Calculated properties

[r2SCAN meta-GGA] Σ9 (221)[1-10] symmetric tilt grain boundary in bcc W: nearest-neighbor W-W distance (shortest) = 2.50 Å